Crystal  System  Theory  Remark  Spin-up minus spin-down electron count in the atom's Voronoi cell [electrons]
silicon  native silicon interstitial, charge +1, spin 1/2, about C3v symmetry, nucleus: Si with 4 Si at 2.35 to 2.37 Å, 4.49 Å from the atom with the most spin, mean of 3 alike  DD-PBE0 on HSE06 geometries  this charge is never the stable one  0.024